{"compound": "Mo₂Ru₃", "space_group": "R3̄m", "system": "(101̄0)-plane biaxial strain: +2%, cell clamped out of plane", "method": "PW91", "density of states within about 0.2 eV of the Fermi level [states/eV per atom]": 1.291}
{"compound": "VTaSe₄", "space_group": "P6̄m2", "system": "(0001) in-plane biaxial strain of -0.8%", "method": "DFT (PBEsol)", "density of states within about 0.2 eV of the Fermi level [states/eV per atom]": 0.634, "spin polarisation near the Fermi level [%]": -19.50, "largest spin moment on one atom [μB]": 1.048}
{"compound": "tetragonal BaNi₂As₂", "space_group": "I4/mmm", "method": "RPBE", "density of states within about 0.2 eV of the Fermi level [states/eV per atom]": 0.776}
{"compound": "bcc V", "method": "WC", "density of states within about 0.2 eV of the Fermi level [states/eV per atom]": 1.718, "mean Fermi velocity [10⁵ m/s]": 4.088, "Drude plasma energy (mean over directions) [eV]": 8.453, "resistivity times mean free path, ρλ (mean over directions) [10⁻¹⁶ Ω m²]": 3.350, "experiment": "plasma energy 5.2 eV"}
{"compound": "Na4IrO4", "space_group": "I4/m", "system": "-3.6% uniaxial strain along [110]", "method": "r2SCAN meta-GGA", "density of states within about 0.2 eV of the Fermi level [states/eV per atom]": 0.869, "spin polarisation near the Fermi level [%]": -7.59, "largest spin moment on one atom [μB]": 0.356}
{"compound": "wilkmanite (Ni₃Se₄)", "space_group": "C2/m", "system": "(010) in-plane biaxial strain of +4.5%", "method": "BLYP", "density of states within about 0.2 eV of the Fermi level [states/eV per atom]": 0.777, "energy relative to the unstrained cell [meV/atom]": 20.30, "mean in-plane stress, positive in tension [GPa]": 3.166}
{"compound": "Hf2NiCu", "space_group": "Amm2", "system": "-1% biaxial strain in the (001) plane", "method": "DFT (PBE)", "density of states within about 0.2 eV of the Fermi level [states/eV per atom]": 0.979, "mean Fermi velocity [10⁵ m/s]": 2.172, "energy relative to the unstrained cell [meV/atom]": 1.616, "mean in-plane stress, positive in tension [GPa]": -2.220}
{"compound": "TiS₂", "space_group": "P3̄m1", "system": "(0001) in-plane biaxial strain of -1.5%", "method": "r2SCAN+rVV10", "density of states within about 0.2 eV of the Fermi level [states/eV per atom]": 0.133}